Crystal & Space group & Functional & E$_{form}$ [eV/atom] \\
\hline
KAgSe & Cmcm & r2SCAN+SOC & -0.8 \\